compound; symmetry; case; method; remark; formation energy with Fermi level in mid gap [eV]
AgScP2Se6; P-31c; S on Se's site, in the growth that favours it most; r²SCAN+rVV10 with HSE06 band edges; further charges may be stable; 0.04
C12H10MgO5S; C2/c; Mg vacancy, in equilibrium with the phases into which the crystal would decompose; r²SCAN+rVV10 with HSE06 band edges; further charges may be stable; 3.38
V2O3(SeO4)2; C2/c; Cl_O defect, Wyckoff site 8f, x = 0.15, y = 0.12, z = 0.91, chemical potentials fixed by the decomposition phases; r²SCAN with HSE06 band edges; -; 1.76
Cu2HgSiTe3Se; Cm; Li_Hg defect, under the most favorable growth conditions for the defect; r²SCAN+rVV10 with HSE06 band edges; -; 0.21